| crystal | space group | method | remark | energy of mixing from W2Al and W2C in the I4/mcm structure [meV/atom] |
|---|---|---|---|---|
| W$_{8}$Al$_{3}$C | P422, #89 | MS2 | doubtful: it includes the strain energy of another functional's geometry | 61.77 |